Computed values

formula  system  functional  remark  Ga 1s XPS binding energy shift (initial-state approximation) referenced to the mean of all Ga sites in the defect-free film [eV]  initial-state chemical shift of the Ga 1s XPS binding energy from the same atom's defect-free value [eV]
amorphous form of InGaZnO4  Ga atom (bonded to 4 O; 2.65 Å from the defect) at an O vacancy (charge 0; the missing O was bonded to 1 In, 1 Ga and 1 Zn; nearest metals Zn at 1.7 Å, Ga at 1.7 Å, In at 2.5 Å, Ga at 2.6 Å and In at 2.9 Å)  r2SCAN  not checked against measurements; a learned potential made the glass; includes a lasting rearrangement of the glass; with the core hole its sign may differ  0.18  0.10